DFT results

BaCoCu2 in #166 / r²SCAN+rVV10 / mean density of states in a window of roughly ±0.2 eV centred on EF 0.535 states/eV per atom / Fermi-surface average of vF 3.617 10⁵ m/s / spin polarization P close to the Fermi level -23.03 % / maximum local spin moment 2.029 Bohr magnetons
PtRu5Al6 in #65 / PBEsol / cell volume per atom 13 A^3/atom
Rb2TiClBr5 in I4mm, on the lattice of Rb2ZrClBr5 / HSE06 / calculated smallest direct gap 2.818 eV / optical transition energy (median) 8.557 eV
Mn2Co21B6 in #225, +1.5% biaxial strain in the (001) plane, other dimensions held / PBEsol / mean density of states in a window of roughly ±0.4 eV centred on EF 1.234 states/eV per atom / spin polarization P close to the Fermi level -25.72 % / maximum local spin moment 2.572 Bohr magnetons / strain energy 7.150 meV per atom / half-trace of the in-plane stress tensor (compression negative) 7.720 GPa
TaW2Ru in Fm-3m, on the lattice of TaW2Ag / HSE06 / mean density of states in a window of roughly ±0.2 eV centred on EF 0.614 states/eV per atom
NbSnPt2S8 in #10 / HSE06 (remark: doubtful: it includes the strain energy of another functional's geometry) / formation energy -0.6 eV atom⁻¹
Y3CoAl3Si2 in #189, +4.5% shear strain between [0001] and [1-100] / HSE06 / calculated Eg 0.0 eV
Cu5SnSi in #123 / PET-OMat-S (machine-learned potential) / min. optical phonon freq. at Γ (imag. as negative) 57.96 1/cm